DFT results

## ScSbSe2Te, ultrathin sheet, biaxial in-plane strain ε = +1%
PBEsol results
total energy per atom referenced to zero strain: 1.520 meV/atom
mean normal membrane stress (tension positive): 0.861 N/m

## monoclinic InAlGaAs3 [#8]
PET-MAD-S 1.6 (machine-learned potential) results
remark: without LO-TO splitting
top zone-centre optical mode: 362 cm⁻¹